At the RPBE-D3//r²SCAN+rVV10 level, acetic acid adsorbed on bare bixbyite In2O3(111) (coverage 0.56 × 10¹⁴ cm⁻², molecular state) (remark: at best metastable, as a reacted form is lower in r2SCAN+rVV10) shows an adsorbate binding energy Eb (more negative = stronger binding) of -0.49 eV. At the RPBE-D3//r²SCAN+rVV10 level, EtSH adsorbed on bare monoclinic HfO2(001) (coverage 0.95 × 10¹⁴ cm⁻², molecular state) (remark: not checked against measurements; the surface is metastable, as it has a lower form; at best metastable, as a reacted form is lower in r2SCAN+rVV10) shows an adsorbate binding energy Eb (more negative = stronger binding) of -1.00 eV. According to HSE06-D3//r²SCAN+rVV10, C2H2 on an a-SiO2 surface with an OH density of 4.1 nm⁻² (coverage 0.69 × 10¹⁴ cm⁻², molecular state) (remark: the same calculation in r2SCAN+rVV10 missed its lab check; one small patch, and a learned potential made the glass; the surface is metastable, as it has a lower form; at best metastable, as a reacted form is lower in r2SCAN+rVV10) has an adsorbate binding energy Eb (more negative = stronger binding) of -0.51 eV. At the r²SCAN+rVV10//rev-vdW-DF2 level, cyclo[CH(SiI3)CHCHCHCH] adsorbed on Si-terminated IrSi(011) (axes b < a < c) (remark: the same calculation in rev-vdW-DF2 missed its lab check) shows an adsorption energy ΔE_ads (exothermic negative) of -2.35 eV and a formation energy w.r.t. HI(g) + SiH4(g) + CH4(g) + H2(g) of 2.14 eV. According to r²SCAN+rVV10, NMe3 adsorbed on bare Ge(100), with buckled dimers (p(2×2)) (coverage 0.78 × 10¹⁴ cm⁻², molecular state) (remark: this method missed its lab check) has an adsorbate binding energy Eb (more negative = stronger binding) of -1.56 eV. According to HSE06-D3//r²SCAN+rVV10, aniline adsorbed on bare Si(100), with buckled dimers (p(2×2)) (coverage 0.85 per nm², intact) (remark: the same calculation in r2SCAN+rVV10 missed its lab check) has an adsorbate binding energy Eb (more negative = stronger binding) of -2.28 eV. At the HSE06-D3//r²SCAN+rVV10 level, N2O adsorbed on hydroxylated anatase TiO2(001), with 4.7 terminal OH per nm² (coverage 0.78 per nm², intact) (remark: not checked against measurements; the real surface's reconstruction is left out) shows an adsorbate binding energy Eb (more negative = stronger binding) of -0.35 eV. At the r²SCAN+rVV10//rev-vdW-DF2 level, CO2 adsorbed on the Rh (111) facet (remark: the same calculation in rev-vdW-DF2 missed its lab check; the slab's lower magnetic state isn't used) shows an adsorption energy ΔE_ads (exothermic negative) of -0.27 eV and a reaction energy to form it from the gases H2O, CH4 and H2 of 2.06 eV. According to rev-vdW-DF2, adsorbed CH3Cl on Al/Sc-terminated Al3Sc(111) (remark: this method missed its lab check) has an adsorption energy ΔE_ads (exothermic negative) of -0.60 eV and a reaction energy to form it from the gases CH4, HCl and H2 of 0.24 eV. According to r²SCAN+rVV10, SiH3 adsorbed on Ru(0001)-(2×2)-O with 0.25 ML O in hcp hollows (coverage 0.99 × 10¹⁴ cm⁻², molecular state) (remark: not checked against measurements; at best metastable, as a reacted form is lower in r2SCAN+rVV10) has an adsorbate binding energy Eb (more negative = stronger binding) of -3.24 eV. According to rev-vdW-DF2//r²SCAN+rVV10, MoF6 adsorbate on the (010) face of fluorinated β-Ga2O3, 2.9 terminal F/nm² and 8.7 bridging F/nm² (coverage 0.73 × 10¹⁴ cm⁻², molecular state) (remark: not checked against measurements; the surface is metastable, as it has a lower form) has an adsorbate binding energy Eb (more negative = stronger binding) of -0.55 eV. At the rev-vdW-DF2 level, AlH2Cl adsorbed on Mo(110) (remark: this method missed its lab check; some starts fell apart, so it may be short-lived) shows an adsorption energy ΔE_ads (exothermic negative) of -3.09 eV and a formation energy (reference species: Al(s), HCl(g), H2(g)) of -3.27 eV. At the HSE06-D3//r²SCAN+rVV10 level, hydroxylated α-Al2O3(0001) (15.3 bridging OH per nm²) with adsorbed Ge2H6 (coverage 0.73 × 10¹⁴ cm⁻², molecular state) (remark: not checked against measurements) shows an adsorbate binding energy Eb (more negative = stronger binding) of -0.53 eV. At the optB88-vdW//rev-vdW-DF2 level, CH3CH2CH3 adsorbed on Al/Ir-terminated IrAl(110) (remark: the same calculation in rev-vdW-DF2 missed its lab check) shows an adsorption energy ΔE_ads (exothermic negative) of -0.41 eV and an energy of formation from CH4(g) and H2(g) of 0.93 eV. At the r²SCAN+rVV10 level, tricarbonyl(1,3-cyclohexadiene)ruthenium adsorbed on bare Cu(111) (coverage 1.14 × 10¹⁴ cm⁻², molecular state) (remark: this method missed its lab check; at best metastable, as a reacted form is lower in r2SCAN+rVV10) shows an adsorbate binding energy Eb (more negative = stronger binding) of -1.17 eV. According to r²SCAN+rVV10//rev-vdW-DF2, atomic iodine adsorbed on the Si-terminated (210) surface of TiSi (b < c < a setting) (remark: the same calculation in rev-vdW-DF2 missed its lab check) has an adsorption energy ΔE_ads (exothermic negative) of -2.70 eV and an energy of formation from HI(g) and H2(g) of -1.60 eV. According to vdW-DF2, AlEt3 adsorbed on TiN(111), with a full layer of O in the places of the next N, and H on one O in three (coverage 1.08 per nm², intact) (remark: not checked against measurements; an idealized termination; counts from the monomer, though the vapour can be largely dimers) has an adsorbate binding energy Eb (more negative = stronger binding) of -1.23 eV. At the HSE06-D3//r²SCAN+rVV10 level, InMe3 adsorbed on 4H-SiC(0001), with one H on each top Si atom (coverage 1.02 × 10¹⁴ cm⁻², molecular state) (remark: not checked against measurements) shows an adsorbate binding energy Eb (more negative = stronger binding) of -0.58 eV. At the r²SCAN+rVV10 level, Ti(OiPr)4 adsorbed on β-Si3N4(0001) with 6.0 F and 6.0 NH per nm² (coverage 0.67 × 10¹⁴ cm⁻², molecular state) (remark: not checked against measurements) shows an adsorbate binding energy Eb (more negative = stronger binding) of -1.09 eV. At the RPBE//rev-vdW-DF2 level, atomic F adsorbate/CoSi(100) (mixed Co/Si termination) (remark: the same calculation in rev-vdW-DF2 missed its lab check) shows an adsorption energy ΔE_ads (exothermic negative) of -4.60 eV and an energy of formation from HF(g) and H2(g) of -0.92 eV. At the r²SCAN+rVV10//rev-vdW-DF2 level, adsorbed SiF3I on Ni/Si-terminated NiSi(111) (remark: the same calculation in rev-vdW-DF2 missed its lab check) shows an adsorption energy ΔE_ads (exothermic negative) of -0.44 eV and a formation energy w.r.t. HF(g) + SiH4(g) + HI(g) + H2(g) of -5.17 eV. According to HSE06-D3//r²SCAN+rVV10, NH3(ads) on Si0.5Ge0.5(100)-(2×1)-H, with two H per dimer, one on each atom (coverage 0.82 × 10¹⁴ cm⁻², molecular state) (remark: not checked against measurements; one random arrangement of the alloy) has an adsorbate binding energy Eb (more negative = stronger binding) of -0.28 eV. At the optB88-vdW//rev-vdW-DF2 level, adsorbed SiCl3F on Si-terminated TaSi2(10-12) (remark: the same calculation in rev-vdW-DF2 missed its lab check) shows an adsorption energy ΔE_ads (exothermic negative) of -0.50 eV and a formation energy w.r.t. HF(g) + SiH4(g) + HCl(g) + H2(g) of -4.27 eV. According to r²SCAN+rVV10//rev-vdW-DF2, Cu(hfac)2 adsorbed on Al-terminated θ-CuAl2(001) precovered with 2.7 C2H5 per nm² (1.83 nm² cell, hfac: hexafluoroacetylacetonate) (remark: the same calculation in rev-vdW-DF2 missed its lab check on clean surfaces; the surface itself rearranges; it may split as it lands) has an adsorption energy ΔE_ads (exothermic negative) of -6.29 eV. According to r²SCAN+rVV10//rev-vdW-DF2, adsorbed cyclo-C(CH2CH3)CH2CH2CH2CH on the (0001) surface of cobalt (remark: the same calculation in rev-vdW-DF2 missed its lab check) has an adsorption energy ΔE_ads (exothermic negative) of -1.32 eV and an energy of formation from CH4(g) and H2(g) of 5.34 eV. At the HSE06-D3//r²SCAN+rVV10 level, Sn(NMe2)4 adsorbed on hydroxylated monoclinic ZrO2(-111), with 4.5 bridging OH per nm² (coverage 0.75 per nm², intact) (remark: not checked against measurements; a bond of the surface opens) shows an adsorbate binding energy Eb (more negative = stronger binding) of -2.39 eV. At the ωB97M-V//r²SCAN+rVV10 level, N adatom on a bare InP(110) slab (adsorbate density 0.68 nm^-2) (remark: the same calculation in r2SCAN+rVV10 missed its lab check; a bond of the surface opens) shows an adsorbate binding energy Eb (more negative = stronger binding) of -3.09 eV and a binding energy relative to ½ N2 (negative = more stable than ½ N2) of 1.92 eV. At the rev-vdW-DF2 level, SiClI3 on Si-terminated tetragonal MoSi2(112) (remark: this method missed its lab check; an adsorbate has partly split) shows an adsorption energy ΔE_ads (exothermic negative) of -1.98 eV and a formation energy w.r.t. HCl(g) + SiH4(g) + HI(g) + H2(g) of -4.73 eV. According to r²SCAN+rVV10, benzotriazole adsorbed on bare cubic TaN(100), distorted (coverage 0.65 × 10¹⁴ cm⁻², molecular state) (remark: this method missed its lab check; the thin slab distorts; the surface is metastable, as it has a lower form) has an adsorbate binding energy Eb (more negative = stronger binding) of -2.67 eV. According to rev-vdW-DF2, AlMe3 adsorbed on bare WC(0001), ending in W (coverage 1.14 per nm², intact) (remark: the same calculation in r2SCAN+rVV10 missed its lab check; counts from the monomer, though the vapour can be largely dimers; at best metastable, as a reacted form is lower in r2SCAN+rVV10) has an adsorbate binding energy Eb (more negative = stronger binding) of -2.14 eV. At the r²SCAN+rVV10 level, HNMe2 adsorbed on GaN(0001), with OH on three in four of the top Ga atoms and H2O on the rest (coverage 0.95 per nm², intact) (remark: not checked against measurements; the slab has an unscreened polarization field; the surface is metastable, as it has a lower form; at best metastable, as a reacted form is lower in r2SCAN+rVV10) shows an adsorbate binding energy Eb (more negative = stronger binding) of -0.73 eV. At the ωB97M-V//r²SCAN+rVV10 level, ZnEt2 adsorbed on bare GaAs(110) (coverage 0.74 × 10¹⁴ cm⁻², molecular state) (remark: the same calculation in r2SCAN+rVV10 missed its lab check; at best metastable, as a reacted form is lower in r2SCAN+rVV10) shows an adsorbate binding energy Eb (more negative = stronger binding) of -0.97 eV.